When the reaction Mo(NMe2)4 → Mo(NMe2)3* + NMe2* (Mo(NMe2)4 = tetrakis(dimethylamido)molybdenum) at a full inhibitor layer of acetic acid (bound by AcOH → C2H3O* + O* + ½ H2; 3.9 per nm²), less one molecule per cell, on clean Mo(110) surface (1.54 nm² cell) is calculated with rev-vdW-DF2//r2SCAN+rVV10 (remark: not checked against measurements; its electronic state is in doubt; the adsorbed precursor is ionized, so this holds only at about one per cell), the activation barrier from the adsorbed state is 0.46 eV.

When the reaction NH2* + aniline → NHPh* + NH3 on a-Si<sub>2</sub>N<sub>2</sub>O surface with 1.7 NH<sub>2</sub> nm⁻², 3.4 OH nm⁻² and 3.4 NH nm⁻² (1.18 nm² cell) is calculated with ωB97M-V//r2SCAN+rVV10 (remark: r2SCAN+rVV10 missed its lab check on barriers; a lower path may exist; its edge-sharing tetrahedra may be unusually reactive; one patch of a glass that a learned potential made; the slab has a lower form), the activation barrier from the adsorbed state is 1.66 eV and the apparent activation energy relative to the separated reactants is 0.82 eV.

We ran HSE06-D3(BJ)//r2SCAN+rVV10 on the ligand transfer F* + HI → I* + HF, which hands I to a top Hf atom (originally bonded to 5 F and 3 O) on fluorinated m-HfO<sub>2</sub>(-111) with 18.3 F/nm² (1.31 nm² cell) (remark: r2SCAN+rVV10 missed its lab check on barriers; a lower path may exist; the starting site has a lower form; the surface is metastable, as it has a lower form) and found that its activation energy from the adsorbed state is 0.89 eV, its E<sub>TS</sub> relative to the separated reactants is 0.43 eV, its backward barrier from the adsorbed product state is 0.36 eV and its max_(i<j) (E<sub>j</sub> − E<sub>i</sub>) along the reaction path, including desorption is 0.89 eV.

We ran r2SCAN+rVV10 on the reaction Ga(C2H5)3(g) → Ga(C2H5)2* + C2H5* (dissociative adsorption; the two halves go to facing atoms of two dimer rows) at whichever two nearby dimer atoms give the lowest path (bare Si and bare Si) on bare silicon (001) wafer surface, 2×1 reconstructed (2.36 nm² cell) (remark: this method missed its lab check on barriers; a state with two lone dangling bonds may have a lower, spin-polarized form; no saddle was found; the barrier from the intact adsorbed state is unknown) and found that its E<sub>act</sub>, measured from the start of the reaction coordinate is 0.00 eV.

We ran ωB97M-V//r2SCAN+rVV10 on the reaction C11H19O2* + H2 → Hthd + H* at a full inhibitor layer of 2,2,6,6-tetramethyl-3,5-heptanedione (enol) (bound by Hthd + OH* → C11H19O2* + H2O; 1.4 per nm²) on amorphous SiO<sub>2</sub> film surface with an areal OH density of 4.1/nm² (1.45 nm² cell) (remark: r2SCAN+rVV10 missed its lab check on layers' densities and losses; one patch of a glass that a learned potential made; the reference surface relaxed to a lower form; the slab has a lower form) and found that its activation barrier from the adsorbed state is 2.16 eV, its apparent activation energy relative to the separated reactants is 2.05 eV, its energy of the adsorbed products relative to the separated reactants is 0.61 eV, its energy of the separated products relative to the separated reactants is 1.62 eV and its energy cost of desorbing the volatile by-product is 1.01 eV.

When the etch step (*Ge)(*GeH)(*Si)SiF + HF(g) + H2O(g) → (*GeH)(*Si)SiF2 + *GeH + H2O(g) (HF breaking the Si-Ge back bond, with H2O as the proton's relay) on Si0.5Ge0.5(100)-(2×1), with one H on each dimer atom (at the Si that starts bonded to F at 1.61, Si at 2.36, Ge at 2.39 and Ge at 2.46 Å, whose 2.39 Å bond breaks, 1.22 nm² cell) is calculated with RPBE//r2SCAN+rVV10 (remark: r2SCAN+rVV10 missed its lab check on barriers; a higher saddle may lie on the way; one random arrangement of the alloy; the saddle covers only a later part of the step), the activation energy from the adsorbed state is 1.37 eV and the E<sub>TS</sub> (relative to separated reactants) is 1.10 eV.

We ran r2SCAN+rVV10 on the reaction CH3(g) + H* → CH4(g) (abstraction by a radical) at a surface Si atom at a step's edge on H-covered 4H-SiC(000-1) with bilayer steps (2.62 nm² cell) (remark: this method missed its lab check on barriers) and found that its activation energy from the adsorbed state is 0.19 eV, its TS energy vs. separated reactants is 0.07 eV, its backward barrier from the adsorbed products is 1.00 eV and its ΔE‡_overall, largest rise from any state to a subsequent one, desorption step included is 0.19 eV.

When the reaction Al(CH3)3(g) → Al(CH3)2* + CH3* (dissociative adsorption; Al(CH3)2 goes to the As atom and CH3 to the In atom) at two bonded surface atoms (bare In and bare As) on bare InAs(110) (1.57 nm² cell) is calculated with RPBE//r2SCAN+rVV10 (remark: r2SCAN+rVV10 missed its lab check on barriers), the activation energy from the adsorbed state is 0.36 eV, the TS energy vs. separated reactants is 0.29 eV and the reverse activation energy is 0.12 eV.

When the reaction N-H* + MoO2Br2 → N-MoOBr2(OH)* on a-Si<sub>3</sub>N<sub>4</sub> with an areal density of 4.3 per nm² for NH<sub>2</sub> and 4.3 per nm² for NH (1.16 nm² cell) is calculated with r2SCAN+rVV10 (remark: this method missed its lab check on barriers; a lower path may exist; its edge-sharing tetrahedra may be unusually reactive; one patch of a glass that a learned potential made; the slab has a lower form), the activation barrier from the adsorbed state is 0.88 eV and the apparent activation energy relative to the separated reactants is -0.64 eV.

When the reaction C5H15N2Si* + H* → CH4 + C4H12N2Si* at a full inhibitor layer of tris(dimethylamino)(methyl)silane (bound by SiMe(NMe2)3 + H* → SiC5H15N2* + C2H7N; 1.8 per nm²) on amorphous Al<sub>2</sub>O<sub>3</sub> film surface with an areal OH density of 7.2/nm² (1.11 nm² cell) is calculated with ωB97M-V//r2SCAN+rVV10 (remark: r2SCAN+rVV10 missed its lab check on layers' densities and losses; one patch of a glass that a learned potential made; the slab has a lower form), the kinetic barrier is 1.75 eV, the reaction energy to the adsorbed products is -0.45 eV, the E<sub>rxn</sub>, separated final state is -0.19 eV and the energy cost of desorbing the volatile by-product is 0.26 eV.

When the reaction Ru(C5H5)* + H2 → RuH(C5H5)* + H* (with that H on an atom that held the fragment) on hydroxylated monoclinic ZrO2(-111), with 4.5 bridging OH per nm², carrying the product of O-H* + RuCp2 → O-Ru(C5H5)* + CpH (1.33 nm² cell) is calculated with r2SCAN+rVV10 (remark: not checked against measurements; a lower path may exist; the precursor's own reaction is doubtful), the activation barrier from the adsorbed state is 0.91 eV and the apparent activation energy relative to the separated reactants is 0.83 eV.

When the reaction 2 N (adatoms) → N2(g) (desorption of a group V dimer) at two adatoms in neighbouring hollows (bare N and bare N) on clean GaN(0001) with N adatoms, strained by +3.0% in its plane (not counting the cost of moving one adatom there from the 2×2 pattern, 1.11 nm² cell) is calculated with HSE06-D3(BJ)//r2SCAN+rVV10 (remark: not checked against measurements; a spin crossing wasn't calculated; the surface rearranged as it relaxed), the activation energy barrier (E<sub>a</sub>) is 3.24 eV.

When the reaction OH* + aniline → NHPh* + H2O on amorphous InGaZnO<sub>4</sub> film surface with an areal OH density of 6.9/nm² (1.16 nm² cell) is calculated with rev-vdW-DF2//r2SCAN+rVV10 (remark: r2SCAN+rVV10 missed its lab check on barriers; one patch of a glass that a learned potential made; the slab has a lower form), the activation barrier from the adsorbed state is 0.57 eV and the apparent activation energy relative to the separated reactants is -0.41 eV.

When the etch step (*Ge)3GeH + HF(g) → (*Ge)3GeF + H2(g) (HF replacing H) on H-terminated Ge(111) (one H per surface Ge atom) (1.25 nm² cell) is calculated with HSE06-D3(BJ)//r2SCAN+rVV10 (remark: r2SCAN+rVV10 missed its lab check on barriers), the activation energy from the adsorbed state is 1.56 eV, the E<sub>TS</sub> (relative to separated reactants) is 1.42 eV and the backward barrier from the surface-bound products is 1.71 eV.

We ran rev-vdW-DF2//r2SCAN+rVV10 on the reaction Mo(MeCp)(CO)2(NO) → Mo(MeCp)(CO)2* + NO* (Mo(MeCp)(CO)2(NO) = dicarbonyl(methylcyclopentadienyl)(nitrosyl)molybdenum) on clean Co(0001) surface (0.84 nm² cell) (remark: r2SCAN+rVV10 missed its lab check on barriers; a higher saddle may lie on the way; other bonds change too) and found that its activation barrier from the adsorbed state is 0.30 eV and its apparent activation energy relative to the separated reactants is -2.78 eV.

We ran r2SCAN on r2SCAN+rVV10 geometries on the reaction Ti-O + H2O → Ti-OH + H-O of one molecule with one Ti-O bond in TiO<sub>2</sub> glass (at the bond with the lowest transition state found) (remark: barely checked against measurements; a learned potential made the glass; probably about 0.2 eV too low, to judge by coupled cluster on molecules; the search is unsure in glasses with a metal; the attacked bond doesn't fully break) and found that its energy barrier relative to the most stable pre-reaction complex at the bond is 0.58 eV.

We ran RPBE//r2SCAN+rVV10 on the etch step *Ga + *OH + HF(g) → *Ga-F + H2O(g) (HF turning OH into H2O) on GaAs(110), with one OH on each top Ga and one H on each top As (1.35 nm² cell) (remark: not checked against measurements; the surface is metastable, as it has a lower form) and found that its activation energy from the adsorbed state is 0.55 eV, its E<sub>TS</sub> relative to the separated reactants is 0.05 eV, its backward barrier from the adsorbed product state is 0.36 eV and its max_(i<j) (E<sub>j</sub> − E<sub>i</sub>) along the reaction path, including desorption is 0.55 eV.

When the reaction thiophene → C4H4S* (with its ring open) on clean Ru(0001) surface (1.01 nm² cell) is calculated with r2SCAN+rVV10 (remark: this method missed its lab check on barriers), the activation barrier from the adsorbed state is 0.24 eV and the apparent activation energy relative to the separated reactants is -2.72 eV.

We ran r2SCAN+rVV10 on the reaction B-O + HCl → B-Cl + H-O of one molecule with one B-O bond in borophosphosilicate glass (BPSG) with 3 B and 2 P atoms per 14 Si atoms (Si<sub>28</sub>B<sub>6</sub>P<sub>4</sub>O<sub>75</sub> cell) (at the bond with the lowest transition state found) (remark: barely checked against measurements; the glass is a bond-switching model; probably about 0.2 eV too low, to judge by coupled cluster on molecules; the attacked bond doesn't fully break) and found that its energy barrier relative to the most stable pre-reaction complex at the bond is 0.95 eV.

When the reaction [C4H10O3P]* + Ru(chd)(CO)3 → [C4H10O3P]Ru(chd)(CO)2* + CO (Ru(chd)(CO)3 = tricarbonyl(1,3-cyclohexadiene)ruthenium) at a full inhibitor layer of butylphosphonic acid (bound by BuPO3H2 → PC4H10O3* + ½ H2; 5.6 per nm²) on clean (100)-oriented TiN surface (1.78 nm² cell) is calculated with r2SCAN+rVV10 (remark: not checked against measurements; from a constrained structure, not a true saddle; its electronic state is in doubt), the activation barrier from the adsorbed state is 8.07 eV.

When the reaction SiHCl3(g) → SiHCl2* + Cl* (dissociative adsorption) at the two atoms of one dimer (bare Si and bare Si) on (001)-(2×1) surface of Si<sub>0.75</sub>Ge<sub>0.25</sub>, hydrogen-terminated away from the reaction site (2.41 nm² cell) is calculated with RPBE//r2SCAN+rVV10 (remark: r2SCAN+rVV10 missed its lab check on barriers; one random arrangement of the alloy), the activation energy from the adsorbed state is 0.30 eV, the TS energy vs. separated reactants is 0.44 eV, the reverse activation energy is 1.94 eV and the max(E<sub>j</sub> − E<sub>i</sub>) over all states i and later states j of the reaction path is 0.44 eV.

We ran optB88-vdW//r2SCAN+rVV10 on the reaction Ru(C6H6)(chd) → C12H13Ru* + H* (by C-H scission; Ru(C6H6)(chd) = (benzene)(1,3-cyclohexadiene)ruthenium) on bare Pt(111) (1.07 nm² cell) (remark: r2SCAN+rVV10 missed its lab check on barriers; a lower, reacted state exists; its electronic state is in doubt; the saddle may be that of another motion) and found that its activation barrier from the adsorbed state is 0.54 eV.

We ran rev-vdW-DF2//r2SCAN+rVV10 on the reaction pyridine → C5H4N* + H* (by C-H scission) on OH-terminated wz-CoO(0001), 5.7 bridge-bonded OH per nm², a model for cobalt's native oxide (1.40 nm² cell) (remark: r2SCAN+rVV10 missed its lab check on barriers; a lower path may exist; includes a rearrangement of the surface; other bonds change too; this method nearly closes the oxide's gap) and found that its activation barrier from the adsorbed state is 0.93 eV.

When the reaction O-H* + MoOCl4 → O-MoOCl3* + HCl on OH-terminated disordered RuO<sub>2</sub> layer on Ru(0001) at 3.8 OH/nm², modelling native ruthenium oxide (1.57 nm² cell) is calculated with rev-vdW-DF2//r2SCAN+rVV10 (remark: r2SCAN+rVV10 missed its lab check on barriers; includes a rearrangement of the surface; its electronic state is in doubt; one patch of a glass that a learned potential made; other bonds change too), the activation barrier from the adsorbed state is 0.75 eV.